First-principles data

1. Nb3As (Pm-3n, #223): DFT-r2SCAN room-temperature resistivity 61.1 μΩ cm
2. HfZrN2 (R-3m): DFT-PBEsol room-temperature resistivity 12.6 μΩ cm